Calculated properties

## bare (0001)-oriented cobalt surface, Cl atom (bonded to Mo, and to 2 Co of the surface; one of 2 alike) of intact adsorbed MoOCl4, areal coverage of 1.19 per square nanometer
RPBE ΔSCF on r2SCAN+rVV10 geometries results
remark: its lab check passed, but had no case like this; at best metastable, as a reacted form is lower
Cl 2p3/2 binding energy (referenced to the Fermi level, calibrated to one measured line): 198.84 eV

## amorphous In-Zn oxide (In:Zn = 1:5), O atom (neighbours Zn at 1.91 Å (which has 4 O), Zn at 1.97 Å (4 O), Zn at 2.02 Å (4 O), In at 2.25 Å (6 O)), defect-free, quenched sample 1, 1 eV broadening, energy scale calibrated to ZnO's measured peak
LAK with a full core hole on r2SCAN geometries results
remark: not checked against measurements; a learned potential made the glass
oxygen K-edge photoabsorption cross section at peak 1 of 2: 1.10 Mb
σ_peak (O K-edge, 2nd of 2 peaks): 0.57 Mb

## monoclinic Al7BN8 (Cm), Li in an interstitial position, ordered alloy
hybrid DFT (HSE06) results
remark: a lower state may be missing; the carriers may be the host's own; this method missed its lab check on levels
zero-phonon line energy E_ZPL for capture of a hole by the defect with charge 0: 3.88 eV
reorganization energy for hole capture by the q = 0 defect: 1.34 eV
⟨ħω⟩ (h⁺ capture, initial q = 0): 88 meV
classical barrier height Eb for nonradiative h⁺ capture at q = 0: 1.19 eV
Eem (radiative h⁺ capture, initial charge 0): 2.53 eV
free-to-bound emission linewidth at 300 K (hole capture in charge state 0): 0.84 eV

## a-InGaZnO4 with 6.9 surface OH sites per nm², band of the Si-O stretch of O bonded to Ga and Si (mixed with the Ga-O stretch of O bonded to Ga and Si; one mode per cell) at the reacting site after the step O-H* + SiH3(NiPr2) → O-SiH3* + HNiPr2, A_cell = 1.2 nm²
rev-vdW-DF2 results
remark: not checked against measurements; one small patch, and a learned potential made the glass; the product may have lower forms
out-of-plane IR intensity per cell: 16 km/mol

## bare (111)-oriented aluminum surface, C atom (bonded to 3 H and C; one of 2 alike) of intact adsorbed iPrOH, areal coverage of 0.91 per square nanometer
RPBE ΔSCF on r2SCAN+rVV10 geometries results
remark: its lab check passed, but had no case like this; the hole is probably overscreened in this small cell; a charge-transfer final state, so the main line may lie higher
C 1s binding energy (referenced to the Fermi level, calibrated to one measured line): 286.16 eV

## a Ga vacancy near the interface of Al2O3 on Ga-terminated GaAs(001), 0.1 Å into the GaAs from interface 1, the upper cation-terminated (001) face of GaAs against Al2O3, at a site bonded to 2 As + 3 O
DFT (r2SCAN) results
remark: one site in one model; a metastable level in HSE06; includes a wider rearrangement of the stack; the defect moves or rebonds away from this site; not converged with the cell's size; the same calculation in HSE06 missed its lab check
+1/0 CTL relative to the GaAs VBM: 0.16 eV

## O vacancy–H complex in the interface region of Al2O3 on the As-terminated (001) surface of In0.5Ga0.5As, interface 1 (upper In0.5Ga0.5As(001), As-terminated, against Al2O3) + 2.8 Å into a-Al2O3
hybrid DFT (HSE06) results
remark: one site in one model; one charge is only metastable; the glass itself may hold the carrier; includes a wider rearrangement of the stack; this method missed its lab check
+1/-1 CTL relative to the In0.5Ga0.5As VBM: 0.67 eV

## interstitial H in amorphous In-Ga-Sn-O with an In:Ga:Sn atomic ratio of 4:1:1, number of atoms: 155, sample index: 4, Fermi level: CBM, reference: ½H2
DFT (r2SCAN) results
remark: a learned potential made the glass; not checked against measurements
E_form (q = +1, most stable site): -1.71 eV
formation energy at the most stable site in charge state -1 (hydride only at charge -1): 1.11 eV

## reaction RhCl3* → RhCl2* + Cl* on Al/Rh-terminated RhAl(110) precovered with 5.9 Cl per nm², lateral cell area: 1.01 nm²
rev-vdW-DF2 results
remark: the saddle has no imaginary mode on a rigid slab
Rh-Cl bond length in the transition state (breaking bond): 2.74 Å
total net Bader charge of the adsorbed species in the TS geometry: -1.50 e
ZPE difference between transition state and initial state: -0.01 eV

## gaseous Mo(NCMe)2, name: bis(acetonitrile)molybdenum
binary-encounter-Bethe (BEB) theory on G0W0 levels//ωB97X-D3(BJ) results
remark: not checked against measurements
maximum total electron ionization cross section σ_max: 20.4 Å²
electron energy at the peak of the ionisation cross section: 72 eV

## Ga7AlAs8 (F-43m), P on Ga's site, an ordered alloy, on the 4a site with 4 As neighbours at a mean 2.46 Å
DD-RSH-CAM results
distance between P and its nearest neighbor As in the +2 charge state: 2.37 Å
off-center displacement of P (charge state +2): 0.01 Å
distance between P and its nearest neighbor As in the 0 charge state: 2.42 Å
off-center displacement of P (charge state 0): 0.19 Å

## a shorted capacitor of polar (Pca21) ZrO2 (111) between Ru(0001) electrodes, 6 cation planes thick, hcp Ru strained to fit the film, abrupt single-domain model, polarization counted from cubic fluorite, with 1/2 N added for each outermost cation at its top interface, at the top electrode
PBEsol on r2SCAN+rVV10 geometries results
remark: the same calculation in r2SCAN+rVV10 missed its lab check; includes any change in the interface's bonding
change in electron barrier height on polarisation reversal (pointing away from the electrode minus towards it): -0.12 eV

## α-Al2O3 (R-3c), Y on Al's site next to a vacancy of O, charge -1, spin 1/2, about C1 symmetry, nucleus: O with 4 Al at 1.83 to 1.98 Å, 3.15 Å from the atom with the most spin
hybrid DFT (HSE06) results
¹⁷O HFC principal value Aii (lowest in magnitude): -37.3 MHz
oxygen-17 hyperfine interaction tensor eigenvalue with the middle absolute value: -37.4 MHz
principal component of A(¹⁷O) with the largest absolute value: -48.7 MHz
core-polarisation term of the isotropic ¹⁷O HFCC: 2.30 MHz

## I-doped wurtzite CdSe (P6₃mc) with I on 2.78% of the Se sites (4.9×10²⁰ cm⁻³), regular array of uncharged dopant atoms, r2SCAN+rVV10-optimized cell of the undoped host, spin-orbit effects omitted
HSE06 on r2SCAN geometries results
remark: not checked against measurements
ΔEV on doping (host-core aligned): -0.031 eV
remaining spectral weight at the top of the valence band: 96 %
fraction of the valence band edge state on iodine: 0.7 %
host-core-aligned shift of the conduction band minimum (CBM) with doping: -0.065 eV
fraction of spectral weight preserved at the conduction band edge: 99 %
I share of the CB edge: 0.8 %

## HfZrO4 (Pc), Mg on Hf's site next to interstitial H, net spin 1 μB at charge 0 and 0 μB at charge -1, in a metastable form at charge 0
DFT (r2SCAN) results
remark: one charge is never the lowest (negative U); the host also self-traps holes; such energies were too low in their lab check
E_opt (vertical), hole photoionization to the valence band from charge 0: 1.56 eV

## diamond (C), O–vacancy pair, total spin moment of 0 μB in the +2 charge state and 1 μB in the +1 charge state
DFT (r2SCAN) results
remark: may be a broken-symmetry spin state; one charge would lose its carrier to a band
mass-weighted structural difference ΔQ = (Σ mi ΔR_i²)^½ between charge states +2 and +1: 0.35 amu^½ Å
maximum ionic displacement between the +2 and +1 charge states: 0.04 Å

## monoclinic ZrO2 (P21/c), F on O's site next to Ge on Zr's site, charge 0, spin 1/2, on the O site with 3 Zr at a mean 2.09 Å, about C1 symmetry, nucleus: Ge with 4 O at 1.83 to 2.23 Å, part of the defect and with the most spin
r2SCAN on HSE06 geometries results
remark: this charge is never the stable one
⁷³Ge NQCC (eQV_zz/h): 32.8 MHz
net spin within the atom's Voronoi cell: 0.466 electrons

## amorphous oxide of In and Zn in the atomic ratio 1:1, In atom (bonded to 5 O; 3.91 Å from the defect) at an O vacancy with one H 2.0 Å away (charge -1; as H on metal; the missing O was bonded to 1 In and 3 Zn; the metals nearest to the vacant site are In at 1.6 Å, Zn at 1.9 Å, Zn at 2.1 Å, Zn at 2.6 Å and Zn at 3.3 Å)
DFT (r2SCAN) results
remark: not checked against measurements; a learned potential made the glass; it may ionize in a larger cell; metals trap two of the electrons, and in HSE06 such forms are almost never as stable as charge +1; without the cell's charged background, about 0.2 eV higher per unit of positive charge; with the core hole its sign may differ
initial-state In 1s core-level binding energy shift relative to the In average in the defect-free film: -0.23 eV
In 1s binding energy shift in the initial-state approximation, relative to the same atom without the defect: -0.22 eV

## HfF4(-111) facet, reaction Hf* + 4 F* + 4 H2(g) → Hf vacancy + HfH4(g) + 4 HF(g) at a top Hf atom (originally bonded to 6 F), A = 1.78 nm² per surface cell
ωB97M-V//r2SCAN+rVV10 results
remark: r2SCAN+rVV10 missed its lab check on which materials etch
total reaction energy per atom removed: 11.96 eV

## cubic Mo3Si (Pm-3n), Br_i migration, HBr and H2 partial pressures of 1 bar each, dilute-solution approximation, compound formation neglected
r2SCAN + harmonic transition-state theory results
remark: not checked against measurements; the small cell strains the interstitial, raising its energy; the small cell strains the saddle, raising its energy
log10 P (permeability in atoms/m/s, T = 100 °C): -129.1
log10 P (permeability in atoms/m/s, T = 400 °C): -64.2
log10 P (permeability in atoms/m/s, T = 800 °C): -34.0

## surface dissociation step SiF2N(CH3)2* + * → SiFN(CH3)2* + F* on Si/Ti-terminated Ti5Si3(0001)
r2SCAN+rVV10//rev-vdW-DF2 results
remark: not checked against measurements; run without spin, with rev-vdW-DF2's change with spin added; the program warned about an electronic state
reaction energy at infinite separation of the adsorbed species: -0.91 eV

## m-HfO2, complex formed by a Nb-on-Hf substitution and F in an interstitial position, most favourable atomic arrangement for each defect charge
DFT (r2SCAN) results
remark: not checked against measurements
(+/0) level relative to the valence band maximum: 0.39 eV
∂(ε(+1/0) − E_VBM)/∂P: 24 meV/GPa
∂(E_CBM − ε(+1/0))/∂P: -19 meV/GPa

## amorphous oxide of Ga and Zn in the atomic ratio 1:2, O atom (neighbours Zn at 1.85 Å (which has 3 O), Zn at 1.94 Å (4 O), Zn at 1.99 Å (5 O), Zn at 2.48 Å (5 O)), defect-free, melt-quenched sample 4
LAK ΔSCF on r2SCAN geometries results
remark: not checked against measurements; a learned potential made the glass
core-electron binding energy shift ΔCEBE of O 1s from the O mean in the defect-free film: -0.23 eV

## GaAs(110) fully covered by OH on the top Ga sites and H on the top As sites, one per site, reaction O-H* + Hf(NMe2)4 → O-Hf(NMe2)3* + HNMe2 (first ligand exchange), lateral cell area of 1.35 nm²
r2SCAN+rVV10 results
remark: not checked against measurements; a more strongly bound state lies off this path
E_ads before reaction (negative = bound): -1.28 eV